Crystal, Method, Remark, Activation energy (Ea) relative to the adsorbed reactant state [eV]
formation of Mo(NH2)Cl3* and HCl* from Mo(HCl)(NH2)Cl3* on the Mo/N-terminated (001) facet of β-phase Mo2N, RPBE//rev-vdW-DF2, the top lies below the separated reactants or products, -0.02